InPOF$_{5}$ [C2/m]; PBEsol; mean distance from the P site to its 6 nearest neighbours 1.661 Å